compound, space group, case, theory, remark, result
LaLu0.375Sc0.625O3, "Pnma, orthorhombic", random-alloy phase, r2SCAN, -, formation enthalpy -3.81 eV atom⁻¹
monoclinic O9 Se2 V2, "P21/c, monoclinic", vanadium self-interstitial, r2SCAN+rVV10 with HSE06 band edges, further charges may be stable, no. of unpaired electrons for defect charge +5 0.00; no. of unpaired electrons for defect charge +4 1; no. of unpaired electrons for defect charge +3 2; no. of unpaired electrons for defect charge +2 3
HP3-silicon disulfide, -, S-on-Si antisite defect, HSE06, -, charge-state transition level (-/2-) referenced to the VBM 2.74 eV; charge-state transition level (-/2-) under the CBM 1.46 eV; charge-state transition level (2-/4-) referenced to the VBM 4.20 eV; charge-state transition level (2-/4-) under the CBM 0.00 eV
tetragonal Ag1 As1 O4 Zn1, "I-4, tetragonal", Zn-site Li, r2SCAN with HSE06 band edges, further charges may be stable, no. of unpaired electrons for defect charge 0 1; no. of unpaired electrons for defect charge -1 0.00